DFT results

| formula | system | functional | remark | EB(Al 2p3/2) (adsorbate-free surface E_vac = 0, calibrated to one experimental line) [eV] |
|---|---|---|---|---|
| bare α-Al₂O₃ (0001) substrate | surface Al atom (bonded to 3 O, and to Cl of the adsorbate; 0.4 Å above the adsorbate-free surface's top heavy atom; Al-O 1.69 to 1.84 Å, Al-adsorbate Cl 2.28 Å; one of 2 alike) beside the adsorbed product of the step SiCl3* → SiCl2* + Cl* (earlier: Si2Cl6 dissociates at its bond to SiCl3; SiCl3 = trichlorosilyl), coverage 0.73 × 10¹⁴ cm⁻² | r2SCAN ΔSCF on r2SCAN+rVV10 geometries | its lab check passed, but had no case like this; its calibration, in a metal, may not carry over; the product may have lower forms | 79.55 |